Calculated properties

Task: estimate the r2SCAN result for Co₄Ta₅W (#123) (remark: doubtful: a missing or small moment may come from starting with too little spin, or none).
Answer: incompressibility 242 GPa

Q: What does PBEsol give for PbU (#123)?
A: The min. optical phonon freq. at Γ (imag. as negative) is 69.43 cm^-1.

Task: estimate the HSE06 result for Al₃Co₄V (#123).
Answer: N(E) within ~0.2 eV of E_F 0.241 states/eV per atom, electron spin polarization in an energy window around E_F 55.28 % and highest spin magnetic moment among all atomic sites 1.518 Bohr magnetons

Task: estimate the PBEsol result for Ag₂As₂Ba (#139) (uniaxially strained by -0.8% along [001]).
Answer: reflectivity R(λ = 589 nm) 39.27 %, refractive index at 589 nm 2.768, extinction coefficient k at 589 nm 2.008, refractive index at 193 nm 1.376 and extinction coefficient k at 193 nm 1.865

Task: estimate the HSE06 result for AgFr₃Na₂PSb (#160).
Answer: calculated band gap E_g 1.0 eV

Task: estimate the r2SCAN result for InOSc₃ (#221).
Answer: cell parameter a 4.443 angstrom, calculated density 5.029 g/cc and ⟨d_NN⟩ 2.406 angstrom

Q: What does SevenNet-0 (machine-learned potential) give for Mg4HgO5 (I4/m)?
A: The min. optical phonon freq. at Γ (imag. as negative) is 103.7 cm^-1.

Q: What does r2SCAN give for AsCs₂Mg₄Na₂Sb₃ (#107)?
A: The c13 is 10.32 GPa, the c33 is 21.73 GPa, the c44 is 3.03 GPa, the ν_VRH is 0.298, the longitudinal sound velocity v_l (polycrystalline) is 2.917 km s⁻¹ and the transverse sound velocity v_t of the polycrystalline aggregate is 1.566 km s⁻¹.

Task: estimate the DD-RSH-CAM result for CSe₂ (#136) (P = 3 GPa).
Answer: calculated lowest direct bandgap 2.843 eV

Task: estimate the PBEsol result for CuSe₄V₂ (#12).
Answer: ΔE_f -0.6 eV/atom

Q: What does revTPSS give for hcp Hf (remark: doubtful)?
A: The average Fermi velocity is 3.633 10⁵ m/s.

Q: What does MS1 give for La3Cu4Ge4 (I-43m)?
A: The reflectivity R(λ = 589 nm) is 60.28 %, the refractive index at 589 nm is 2.998, the extinction coefficient k at 589 nm is 3.770, the refractive index at 193 nm is 0.958 and the extinction coefficient k at 193 nm is 2.091.

Q: What does r²SCAN+D3(BJ) give for C₂N₂Se₃ (#62)?
A: The incompressibility is 12 GPa.

Task: estimate the BLYP result for LiRhTaTl (#216).
Answer: incompressibility 123 GPa

Task: estimate the PBEsol result for Al₂B₂MoNb₃ (#156).
Answer: N(E) within ~0.2 eV of E_F 0.381 states/eV per atom, G_H 110.0 GPa, Hill Young's modulus E_H 271.2 GPa, c11 299.9 GPa, c12 92.30 GPa and c13 117.5 GPa

Q: What does PBEsol give for PPdSr (#194)?
A: The incompressibility is 83 GPa.